Computed values

Compound & Space group & Method & Result & observed \\
\hline
Mn6AlGe & C2/m & r2SCAN & density 6.33 g/cm³; energy above competing phases 5 meV/atom; cohesive energy 3.52 eV/atom; states at Fermi level 0.64 per eV per atom & - \\
Ca3Rh4Ga4 & I-43m & PBEsol & density 6.24 g/cm³; energy above competing phases 36 meV/atom; states at Fermi level 0.38 per eV per atom & - \\
Mg3HgTe4 & P-43m & r2SCAN & density 4.76 g/cm³; energy above competing phases 9 meV/atom; cohesive energy 2.67 eV/atom & - \\
Ga2VO4 & Imma & r2SCAN+U+rVV10 & density 5.82 g/cm³; energy above competing phases 43 meV/atom; states at Fermi level 0.05 per eV per atom & - \\
LiInTeS & I212121 & r2SCAN+rVV10 & density 4.31 g/cm³; energy above competing phases 26 meV/atom; cohesive energy 3.37 eV/atom & - \\
MnCo3Si4 & R3 & r2SCAN & density 6.61 g/cm³; energy above competing phases 32 meV/atom; cohesive energy 4.93 eV/atom; states at Fermi level 0.07 per eV per atom & - \\
barite (BaSO4) & - & r2SCAN & density 4.45 g/cm³; energy above competing phases -156 meV/atom; cohesive energy 5.15 eV/atom & density = 4.45 g/cm³ (barite, powder, natural), cohesive energy = 2929 kJ/mol (298 K, standard enthalpy of atomisation) \\
Mo2TeSe3 & P3m1 & r2SCAN+rVV10 & density 7.06 g/cm³; energy above competing phases 21 meV/atom; cohesive energy 4.39 eV/atom & - \\
MgCd2Se2S & Cmc21 & r2SCAN & density 4.55 g/cm³; energy above competing phases 34 meV/atom; cohesive energy 3.01 eV/atom & - \\
Pt3In7 & Im-3m & PBEsol & density 10.94 g/cm³; energy above competing phases -12 meV/atom; states at Fermi level 0.21 per eV per atom & - \\
Si3As4 & P-43m & r2SCAN+rVV10 & density 4.27 g/cm³; energy above competing phases 53 meV/atom; cohesive energy 3.87 eV/atom & - \\
Sb4(P2Se6)3 & P21/c & r2SCAN+rVV10 & density 4.64 g/cm³; energy above competing phases -39 meV/atom; cohesive energy 3.08 eV/atom & - \\